{"formula": "ordered Sn0.5Si0.5As", "sg": "I-42d", "xc": "r2SCAN meta-GGA", "electronic DOS in a window of about ±0.2 eV centered on the Fermi energy [states/eV per atom]": 0.087}
{"formula": "CdSe", "sg": "Fm-3m", "case": "+2% biaxial strain in the (001) plane", "xc": "MS-B86bl", "electronic DOS in a window of about ±0.2 eV centered on the Fermi energy [states/eV per atom]": 0.250, "⟨v_F⟩ [10⁵ m/s]": 3.456, "E(ε) − E(0) [meV/atom]": 5.454, "average in-plane normal stress (+ tensile, − compressive) [GPa]": 1.999}
{"formula": "CoSc2", "sg": "I4/mcm", "xc": "r2SCAN meta-GGA", "electronic DOS in a window of about ±0.2 eV centered on the Fermi energy [states/eV per atom]": 1.107}
{"formula": "WMn2Pt", "sg": "P4/mmm", "case": "uniaxial strain ∥ [110]: +0.8%", "xc": "DFT (PBEsol)", "electronic DOS in a window of about ±0.2 eV centered on the Fermi energy [states/eV per atom]": 0.791, "⟨v_F⟩ [10⁵ m/s]": 3.740, "spin polarization near E_F [%]": -35.30, "max. atomic spin moment m_s [Bohr magnetons]": 1.165, "E(ε) − E(0) [meV/atom]": 1.022, "uniaxial normal stress (compression negative) [GPa]": 3.121}
{"formula": "ZrZn2Si", "sg": "P4/mmm", "case": "on the lattice of TiZn2Si", "xc": "r²SCAN+D3(BJ)-ATM", "electronic DOS in a window of about ±0.2 eV centered on the Fermi energy [states/eV per atom]": 0.200, "⟨v_F⟩ [10⁵ m/s]": 9.587, "orientationally averaged unscreened plasma frequency [eV]": 6.209, "intraband plasma energy for polarisation parallel to the basal plane [eV]": 6.619, "bare c-axis plasma frequency ω_p,c [eV]": 5.297, "orientationally averaged ρλ figure of merit [10⁻¹⁶ Ω m²]": 13.65}
{"formula": "TaPt2", "sg": "Immm", "case": "under 12 GPa", "xc": "optB88-vdW", "electronic DOS in a window of about ±0.2 eV centered on the Fermi energy [states/eV per atom]": 0.516, "⟨v_F⟩ [10⁵ m/s]": 6.190}
{"formula": "Mg3Au2In", "sg": "P4/mmm", "xc": "r²SCAN+SOC", "electronic DOS in a window of about ±0.2 eV centered on the Fermi energy [states/eV per atom]": 0.314}
{"formula": "NaLiAgBi", "sg": "F-43m", "xc": "TASK", "electronic DOS in a window of about ±0.2 eV centered on the Fermi energy [states/eV per atom]": 0.006}
{"formula": "Zr3In", "sg": "P6_3/mmc", "case": "in the Ti3In lattice", "xc": "HSE03", "electronic DOS in a window of about ±0.2 eV centered on the Fermi energy [states/eV per atom]": 0.597}
{"formula": "Pt2Te", "sg": "P6_3/mmc", "xc": "BEEF-vdW", "electronic DOS in a window of about ±0.2 eV centered on the Fermi energy [states/eV per atom]": 0.489}
{"formula": "famatinite Cu3SbS4", "sg": "I-42m", "case": "+0.8% biaxial strain in the (100) plane", "xc": "DFT (PBEsol)", "electronic DOS in a window of about ±0.2 eV centered on the Fermi energy [states/eV per atom]": 0.273, "E(ε) − E(0) [meV/atom]": 0.622, "average in-plane normal stress (+ tensile, − compressive) [GPa]": 0.648}
{"formula": "CdCuGe2P4", "sg": "I-4", "xc": "DFT-LDA", "electronic DOS in a window of about ±0.2 eV centered on the Fermi energy [states/eV per atom]": 0.476}